Calculated properties

Calculations on MgRh6Si4 (space group P-6m2) with r2SCAN meta-GGA yield an average QTAIM charge of Mg of 1.65 e, an average QTAIM charge of Rh of -0.82 e and an average QTAIM charge of Si of 0.81 e. With r2SCAN meta-GGA, we obtain for SnAlTi2 (space group I-4m2, no. 119) an average QTAIM charge of Ti of 0.92 e, an average QTAIM charge of Al of -0.47 e and an average QTAIM charge of Sn of -1.37 e. Calculations on Ag4Mg3Sc2 (space group P-3m1, no. 164) with r2SCAN meta-GGA yield an average QTAIM charge of Sc of 1.50 e, an average QTAIM charge of Mg of 1.41 e and an average QTAIM charge of Ag of -1.81 e. With r2SCAN meta-GGA, we obtain for NiZrSiP (space group P4/nmm, no. 129) an average QTAIM charge of Zr of 1.61 e, an average QTAIM charge of Ni of 0.03 e, an average QTAIM charge of Si of -0.60 e and an average QTAIM charge of P of -1.05 e. With r2SCAN meta-GGA, we obtain for AlCuNiZr (space group P6_3mc, no. 186) an average QTAIM charge of Zr of 1.60 e, an average QTAIM charge of Ni of -1.78 e, an average QTAIM charge of Cu of -1.25 e and an average QTAIM charge of Al of 1.43 e. With r2SCAN meta-GGA, we obtain for Y3Co8Ga (space group R3m) an average QTAIM charge of Y of 1.50 e, an average QTAIM charge of Co of -0.54 e and an average QTAIM charge of Ga of -0.19 e. Calculations on ScK2F5 (space group C2/m, no. 12) with r2SCAN meta-GGA yield an average QTAIM charge of K of 0.90 e, an average QTAIM charge of Sc of 2.22 e and an average QTAIM charge of F of -0.81 e. With r2SCAN meta-GGA, we obtain for Rh2FeZr3 (space group P4/mmm, no. 123) an average QTAIM charge of Zr of 1.45 e, an average QTAIM charge of Fe of -1.20 e and an average QTAIM charge of Rh of -1.57 e. With r2SCAN meta-GGA, we obtain for GaCo8Zr3 (space group P3m1, no. 156) an average QTAIM charge of Zr of 1.47 e, an average QTAIM charge of Co of -0.54 e and an average QTAIM charge of Ga of -0.11 e. Calculations on Pt4Ni3W (space group I4/mmm, no. 139) with r2SCAN meta-GGA yield an average QTAIM charge of W of 1.36 e, an average QTAIM charge of Ni of 0.28 e and an average QTAIM charge of Pt of -0.55 e. Calculations on MoO2F (space group Cm, no. 8) with r2SCAN+U yield an average QTAIM charge of Mo of 2.75 e, an average QTAIM charge of O of -1.01 e and an average QTAIM charge of F of -0.74 e. With r2SCAN meta-GGA, we obtain for GaFe8Nb3 (space group P3m1, no. 156) an average QTAIM charge of Nb of 0.92 e, an average QTAIM charge of Fe of -0.34 e and an average QTAIM charge of Ga of -0.04 e.